1. low-density amorphous InGaZnO4 (5.24 g/cm³), Zn atom (neighbours O at 1.96, 1.97, 2.15 and 2.44 Å; H at 1.68 Å; nearest metal Zn at 2.50 Å; 1.68 Å from the defect) at interstitial H (charge -1; as H on metal; nearest metals Zn at 1.7 Å, Zn at 1.8 Å, Zn at 2.9 Å, In at 3.0 Å and Ga at 3.6 Å): LAK on r²SCAN geometries (remark: such values missed their lab check; a learned potential made the glass; usually not the lowest form at this charge; includes a lasting rearrangement of the glass) quadrupole coupling C_Q of ⁶⁷Zn -19.7 MHz, field-gradient asymmetry η 0.82
2. amorphous In-Ga-Zn oxide (In:Ga:Zn = 5:1:6), Zn atom (bonded to 4 O; 2.87 Å from the defect) at an O vacancy holding two H (charge +2; as one H on metal and a hydroxyl; the missing O was bonded to 1 In, 1 Ga and 1 Zn; nearest metals Zn at 1.7 Å, Ga at 2.0 Å, In at 2.8 Å, Zn at 3.3 Å and Zn at 3.3 Å): HSE06 on r²SCAN geometries (remark: such values missed their lab check; a learned potential made the glass) quadrupole coupling C_Q of ⁶⁷Zn 30.3 MHz
3. amorphous In-Ga-Zn oxide (In:Ga:Zn = 5:1:3), Zn atom (bonded to 4 O; 3.60 Å from the defect) at interstitial H (charge +1; as a hydroxyl; nearest metals In at 2.5 Å, In at 2.5 Å, In at 3.0 Å, In at 3.0 Å and In at 3.0 Å): DFT (r2SCAN) (remark: such values missed their lab check; a learned potential made the glass) quadrupole coupling C_Q of ⁶⁷Zn -22.8 MHz, field-gradient asymmetry η 0.86
4. amorphous phase of In-Ga-Zn-O with 1:1:4 cation stoichiometry, Zn atom (bonded to 5 O at 1.97 to 2.36 Å), quenched sample no. 4, free of defects: DFT (r2SCAN) (remark: such values missed their lab check; a learned potential made the glass) quadrupole coupling C_Q of ⁶⁷Zn 26.7 MHz, field-gradient asymmetry η 0.63